MnMg₃Se₄ (space group P4̄2m, tetragonal) by HISS => magnetic moment 0.00 μB/atom
Cu2CdGeTeSSe2 (space group Cm) by r2SCAN => highest zone-centre vibration of the computed cell 331.1 cm⁻¹, energy of mixing from Cu2CdGeS2Se2 and Cu2CdGeTe2Se2 in the Fmm2 structure 2.019 meV/atom
ScPd2Mg2 (space group P-3m1), on the lattice of ScPd2In2 by HSE06 => computed band gap 0.00 eV
Al₃As₂Sb (space group Cmc2₁, orthorhombic) by PBEsol => hole mass (harmonic mean over directions) 0.263 m_e, shear modulus (Hill average) 33.86 GPa, Young's modulus (Hill average) 86.51 GPa, Poisson's ratio (Hill average) 0.278, Vickers hardness (empirical estimate) 5.113 GPa
HfTaNbC₃ (space group Imm2, orthorhombic), -1.5% uniaxial strain parallel to [100] by r2SCAN (remark: without LO-TO splitting) => highest zone-center phonon 657 cm-1
Cs₃AgO₂ (space group Ibam, orthorhombic) by r2SCAN => volume 29.3 Å³/atom
Al3NP2 (space group Imm2) by r2SCAN (remark: without LO-TO splitting) => highest zone-center phonon 669 cm-1
SrNiIn3 (space group Fmm2) by PBEsol+DMFT => largest lasting moment of a d shell in the paramagnet 0.068 μB, largest instantaneous moment of a d shell 0.943 μB, mass enhancement of the quasiparticles 1.126
lanthanum yttriate (LaYO₃) (space group P3m1, trigonal), under biaxial strain of -1.5% in the (0001) plane by PET-OMat-S (machine-learned potential) => energy relative to the unstrained cell 5.363 meV/atom, mean in-plane stress, positive in tension -3.832 GPa
Ag₄ZrTe₃S (space group Cm, monoclinic) by r2SCAN => lowest optical phonon at the zone centre (negative if imaginary) 33.05 cm⁻¹
Ti₂VCu (space group P4₂/mmc, tetragonal) by PBEsol => elastic constant C33 303.9 GPa, elastic constant C44 68.00 GPa, Poisson's ratio (Hill average) 0.280, longitudinal speed of sound in a polycrystal 6.451 km/s, transverse speed of sound in a polycrystal 3.566 km/s, elastic Debye temperature 490.5 K
Mo2O3 (space group R-3c), +1.5% uniaxial strain along [11-20] by HSE06 => volume 10.3 Å³/atom